BiAsO3 in Cc was studied in r2SCAN+rVV10, where its net moment equals 0.00 μB per atom.

Within an independent-particle absorption spectrum (r2SCAN, shifted to HSE06's gap), monoclinic Hg3GeF6 in C2/m, #12 is found to have an electronic permittivity by independent particles of 3.97 and a computed height of the onset of absorption above the band gap of 0.31 eV.